[DD-PBE0 on HSE06 geometries] 3C-SiC [#216], (B_C–Hᵢ) defect complex, 3C polytype, charge +1, spin 1/2, about C2v symmetry, nucleus: C with 4 Si at 1.88 to 1.90 Å, 3.1 Å from the atom with the most spin, mean of 2 alike (remark: probably depends on the cell's size): isotropic HFCC for ¹³C = 7.35 MHz, b(¹³C) (where A∥ = a + 2b) = 7.62 MHz, spin-up minus spin-down electron count in the atom's Voronoi cell = 0.069 electrons
[HSE06] cubic diamond (C), Pd_C, charge -2, spin 1, about C3v symmetry, nucleus: C with 4 C at 1.47 to 1.56 Å, 2.66 Å from the atom with the most spin, mean of 3 alike: isotropic HFCC for ¹³C = -6.28 MHz, b(¹³C) (where A∥ = a + 2b) = 0.46 MHz, spin-up minus spin-down electron count in the atom's Voronoi cell = -0.004 electrons, Ns↑ − Ns↓ in the atom's PAW sphere = -0.002 electrons, atomic p spin population ρp (PAW sphere) = -0.009 electrons